First-principles data

crystal & symmetry & case & functional & remark & mean in-plane tensile surface stress [N/m] \\
\hline
orthorhombic Rh3Si4 & Pnma & (001) facet, outermost layer Si, subsurface Rh & r²SCAN & - & 1.2 \\
rhombohedral Ni3Sn4 & R-3m & (01-12) facet, outermost layer Sn, subsurface Sn & r²SCAN & - & 0.6 \\
orthorhombic PdO2 & Pnnm & (110) facet, outermost layer O, subsurface O and 2 Pd & r²SCAN & - & 1.2 \\
BaCuS3 & P21 & (100) surface, ending in S over Ba & r²SCAN+rVV10 & - & 0.0 \\
rhombohedral MgHgSeS & R3m & (11-20) facet, outermost layer MgHgSeS, subsurface MgHgSeS & r²SCAN+rVV10 & - & 0.4 \\
monoclinic Rh2Al9 & P21/c & (111) facet, outermost layer Al, subsurface Al and 2 Al & r²SCAN & - & 1.6 \\
monoclinic Zr2Cr3Mn & C2/m & (110) facet, outermost layer half a plane of Cr, subsurface Zr & r²SCAN & - & 0.5 \\
tetragonal Ta5Ni4P4 & I4/m & (110) facet, outermost layer Ni, subsurface Ta & r²SCAN & - & -0.1 \\
tetragonal Ni12P5 & - & (110) facet, outermost layer Ni, subsurface P & r²SCAN & - & 3.4 \\
Ca4Ir8As7 & P21/m & (10-1) surface, ending in half a plane of As over Ir, Ir, Ca, Ir, As, 2 As and CaIr & r²SCAN & - & 0.7 \\
monoclinic Sn5Se6 & C2/m & (10-1) facet, outermost layer Sn5Se6, subsurface Sn5Se6 & r²SCAN+rVV10 & - & 0.1 \\
triclinic FeC6H2O4N2·2H2O & P-1 & (010) facet, outermost layer H, subsurface O, H and O & r²SCAN+rVV10 & - & 0.0 \\
Co2GaAl & P4/mmm & (001) surface, ending in half a plane of GaAl over 2 Co & r²SCAN & - & 2.4 \\
delafossite CuScO2 & R-3m & (01-12) facet, outermost layer O, subsurface CuSc & r²SCAN & - & 0.5 \\
NdBi & Fm-3m & (111) surface, ending in half a plane of Bi over Nd & r²SCAN+rVV10 & - & -0.1 \\
Li5In4 & P-3m1 & (10-10) surface, ending in Li2In over LiIn2 & r²SCAN & - & 0.6 \\
trigonal Sn4Te5 & P-3m1 & (10-10) facet, outermost layer Te (out of SnTe2), subsurface SnTe (out of SnTe2) and Sn2Te & r²SCAN+rVV10 & - & 0.4 \\
rhombohedral CrGa & R-3m & (11-20) facet, outermost layer 2 Ga, subsurface 2 Cr & r²SCAN & - & 1.8 \\
monoclinic Ba8CuIn2 & C2/m & (010) facet, outermost layer Ba8CuIn2, subsurface Ba8CuIn2 & r²SCAN & - & 0.3 \\
orthorhombic TbIrGe2 & Immm & (100) facet, outermost layer TbIrGe2, subsurface TbIrGe2 & r²SCAN & - & 1.7 \\
cubic LiCu2Si & Fm-3m & (111) facet, outermost layer half a plane of Li, subsurface Cu & r²SCAN & - & 0.5 \\
orthorhombic NdPtGa & Pnma & (001) facet, outermost layer Ga, subsurface Pt & r²SCAN & - & 0.8 \\
hexagonal DyCo(CN)6 & P63/mmc & (11-20) facet, outermost layer 2 C, subsurface 2 N and DyCoC2N2 & r²SCAN & 4f levels left out & 0.2 \\
tetragonal La3CrN5 & I4/mcm & (100) facet, outermost layer La, subsurface 2 N & r²SCAN & The ionisation energy lies outside the usual range, so it may be wrong & 1.1 \\
tetragonal PtCuIn4 & P4/mmm & (100) facet, outermost layer half a plane of CuIn2, subsurface PtIn2 & r²SCAN & - & 0.9 \\
delafossite EuCuO2 & - & (0001) facet, outermost layer half a plane of Cu, subsurface O & r²SCAN & - & 1.9 \\
orthorhombic NbPt2 & Immm & (001) facet, outermost layer Pt, subsurface Nb & r²SCAN & - & 2.9 \\
rhombohedral Sr3CoIrO6 & R-3c & (11-20) facet, outermost layer 2 Sr, subsurface 2 O & r²SCAN & - & 1.4 \\
cubic GdBe13 & Fm-3c & (110) facet, outermost layer Be, subsurface 2 Be & r²SCAN & - & 0.6 \\
hexagonal Ho2In & P63/mmc & (11-20) facet, outermost layer Ho2In, subsurface Ho2In & r²SCAN & - & 1.4 \\
Heusler Ru2MnGa & Fm-3m & (111) surface, ending in half a plane of Ga over Ru & r²SCAN & - & 1.3 \\
tetragonal RbPrTe4 & P4/nbm & (001) facet, outermost layer half a plane of Rb, subsurface 2 Te & r²SCAN+rVV10 & The ionisation energy lies outside the usual range, so it may be wrong; 4f levels left out & -0.1 \\